Q: What does r2SCAN with HSE06 band edges give for Bi on Pb's site in tetragonal PbTiO3 (P4mm) (remark: further charges may be stable)?
A: The transition level ε(+/0) measured from the VBM is 2.88 eV and the transition level ε(+/0) measured down from the CBM is 0.18 eV.

Q: What does r2SCAN+rVV10 give for a (110)-oriented surface of YbPo (Fm-3m, No. 225) (YbPo termination above YbPo)?
A: The isotropic part of the surface stress tensor (positive for tension) is 0.5 N/m.

Q: What does r2SCAN with HSE06 band edges give for a Mg-site vacancy (VMg) in ordered MgSn₀.₅Ge₀.₅N₂ (Pmn2₁, No. 31) (in equilibrium with the phases into which the crystal would decompose)?
A: The formation energy at the VBM for charge state +4 is 3.66 eV, the formation energy at the VBM for charge state +3 is 3.80 eV, the formation energy at the VBM for charge state +2 is 4.20 eV, the formation energy at the VBM for charge state +1 is 5.32 eV, the formation energy at the VBM for charge state -1 is 7.01 eV and the formation energy at the VBM for charge state -2 is 8.96 eV.

Q: What does r2SCAN+rVV10 with HSE06 band edges give for a substitutional N impurity at the O site (NO) in C₁₄H₁₁LiO₄ (P-1, No. 2) (site 2i at 0.47 0.93 0.12, in equilibrium with the phases into which the crystal would decompose)?
A: The energy of defect formation with the Fermi level at the gap centre is 2.61 eV.

Task: estimate the DFT-r2SCAN result for a (010)-oriented surface of PtCa₃Si₃ (C2/m, No. 12) (PtCa3Si3 termination above PtCa3Si3).
Answer: surface energy γ 1.18 J m⁻²

Task: estimate the r2SCAN+rVV10 with HSE06 band edges result for a substitutional Ni impurity at the Ga site (NiGa) in AlGaInSb₃ (Imm2, No. 44).
Answer: unpaired electron number in the q = -1 state 2 and unpaired electron number in the q = -2 state 1

Task: estimate the r2SCAN+rVV10 result for a (001)-oriented surface of ordered Ga₀.₅Al₀.₅Sb (I-42d, No. 122) (a half layer of Sb termination above GaAl).
Answer: surface energy γ 0.92 J m⁻²

Q: What does r2SCAN with HSE06 band edges give for antisite O on the F sublattice (OF) in Li₂B₆O₉F₂ (Cc, No. 9) (site 4a at 0.27 0.36 0.15, in the growth that favours it most) (remark: further charges may be stable)?
A: The energy of defect formation with the Fermi level at the gap centre is 0.58 eV.

Q: What does r2SCAN+U give for the (100) surface of Ni3Sb4O6F6 (I-43m) (ending in half a plane of O2F2 over 2 Sb)?
A: The surface energy γ is 0.56 J m⁻².

Task: estimate the DFT-HSE06 result for a vacancy–H defect pair (V_Al–Hᵢ) in AlAs (remark: v_Al–H_i can rearrange into a lower defect).
Answer: defect magnetic moment μ in the q = +1 state 1 Bohr magnetons, defect magnetic moment μ in the q = -1 state 1 Bohr magnetons and defect magnetic moment μ in the q = -2 state 0 Bohr magnetons

Q: What does r2SCAN+rVV10 with HSE06 band edges give for a Ga-site vacancy (VGa) in Ga₂BaSe₄ (Cccm, No. 66)?
A: The transition level ε(-/2-) measured from the VBM is 1.80 eV, the transition level ε(-/2-) measured down from the CBM is 1.01 eV, the transition level ε(2-/3-) measured from the VBM is 2.01 eV and the transition level ε(2-/3-) measured down from the CBM is 0.80 eV.

Task: estimate the r2SCAN+rVV10 with HSE06 band edges result for Ba on K's site in KCuS (Pnma) (in the growth that favours it most).
Answer: formation energy at the VBM for charge state +1 -0.23 eV and formation energy at the VBM for charge state 0 2.43 eV

Task: estimate the DFT-r2SCAN result for a self-trapped electron in ZnAl2GeN4 (I-42m) (remark: no self-trapped carrier was found).
Answer: E_ST 0.00 eV

Task: estimate the DFT-r2SCAN result for a random alloy of Ba2LaNb0.5Bi0.5O6 (C2/m).
Answer: ΔH_f -2.95 eV per atom

Task: estimate the DFT-r2SCAN result for the (100) surface of CaPtO3 (Cmcm) (ending in CaPtO3 over CaPtO3).
Answer: workfunction 4.79 eV

Q: What does r2SCAN+rVV10 with HSE06 band edges give for a Ba-site vacancy (VBa) in Ba₂Ge₂Te₅ (Pna2₁, No. 33) (site 4a at 0.18 0.06 0.48) (remark: further charges may be stable)?
A: The transition level ε(-/2-) measured from the VBM is 0.63 eV and the transition level ε(-/2-) measured down from the CBM is 0.72 eV.

Task: estimate the DFT-r2SCAN result for the (010) surface of Ca2MgMoO6 (P21/c) (ending in O over O).
Answer: surface energy γ 1.16 J m⁻²

Task: estimate the DFT-r2SCAN result for a (103)-oriented surface of Lu₂Sr₃O₆ (I4/mmm, No. 139) (Sr termination above 2 O, from the bulk band edges).
Answer: conduction band minimum below the vacuum level 0.12 eV

Q: What does r2SCAN+rVV10 give for a (10-1)-oriented surface of baylissite (K₂Mg(CO₃)₂·4H₂O) (H termination above H, O₂H₂, O and KC)?
A: The outward relaxation of surface H atoms relative to the slab center is 0.07 Å.

Task: estimate the DFT-r2SCAN result for Be interstitial migration in zinc-blende BAs (2+ charge state) (remark: this method missed its lab check).
Answer: three-dimensional diffusion barrier 1.22 eV

Q: What does DFT-r2SCAN give for the (103) surface of CaCu2P2 (I4/mmm) (ending in Cu over P)?
A: The outward relaxation of surface Cu atoms relative to the slab center is -0.42 Å.

Task: estimate the DFT-r2SCAN result for a (001)-oriented surface of In₂O₃ (Pbca, No. 61) (O termination above In and O, from the bulk band edges).
Answer: VBM depth below vacuum 6.49 eV
In the lab, In2O3 (Ia-3) shows an ionisation energy of 8.15 eV.

Q: What does r2SCAN with HSE06 band edges give for a substitutional F impurity at the O site (FO) in orthorhombic YLaO₃ (Pnma, No. 62) (site 8d at 0.19 0.57 0.69, in the growth that favours it most) (remark: further charges may be stable)?
A: The energy of defect formation with the Fermi level at the gap centre is -0.82 eV.

Task: estimate the r2SCAN with HSE06 band edges result for Sn on Te's site in alpha-TeO2 (P41212) (in the growth that favours it most) (remark: further charges may be stable).
Answer: energy of defect formation with the Fermi level at the gap centre 2.27 eV

Q: What does r2SCAN with HSE06 band edges give for a Hf-site vacancy (VHf) in monoclinic HfO₂ (P2₁/c, No. 14) (remark: further charges may be stable)?
A: The ZPL energy for electron capture by the -3 charge state is 3.59 eV, the relaxation energy E_rel (electron capture, initial charge -3) is 1.34 eV, the mean energy of the phonons coupled to electron capture by a center of charge -3 is 55 meV, the Huang–Rhys factor (lower bound) for electron capture in the -3 charge state is 24.2, the classical barrier for nonradiative electron capture in the -3 charge state is 0.96 eV and the luminescence peak if a centre of charge -3 captures an electron radiatively is 2.26 eV.

Q: What does DFT-r2SCAN give for a (100)-oriented surface of Sn₂Au (Pbca, No. 61) (Au termination above Sn)?
A: The isotropic part of the surface stress tensor (positive for tension) is 1.1 N/m.

Task: estimate the DFT-r2SCAN result for a (100)-oriented surface of Co₂MgSi (P4/mmm, No. 123) (2 Co termination above MgSi).
Answer: workfunction 4.49 eV

Q: What does DFT-HSE06 give for a (110)-oriented surface of Al(OH)₂I·2H₂O (C2/c, No. 15) (H termination above I, from the bulk band edges)?
A: The conduction band minimum below the vacuum level is 2.13 eV.

Q: What does DFT-r2SCAN give for a neutral Y-site vacancy (VY) in Ir₃Y₂Ge₅ (Ibam, No. 72) (Y-rich)?
A: The formation energy of the unrelaxed defect is 4.61 eV and the change in total magnetic moment is 0.0 Bohr magnetons.

Q: What does r2SCAN with HSE06 band edges give for a substitutional N impurity at the O site (NO) in Mo₂Zn₃O₉ (P2₁/m, No. 11) (site 2e at 0.34 0.25 0.74)?
A: The emission linewidth at 300 K for electron capture by the 0 charge state is 0.65 eV.

Q: What does DFT-r2SCAN give for InBiO₃ (Pnma, No. 62)?
A: The calculated min. direct gap is 3.12 eV and the calculated electronic band gap E_g with SOC included is 2.72 eV.

Q: What does DFT-r2SCAN give for the Ga–Sc exchange defect in ordered Sc₀.₁₂₅Ga₀.₈₇₅N (Cm, No. 8) (charge: 0)?
A: The formation energy of a close antisite pair is -0.37 eV.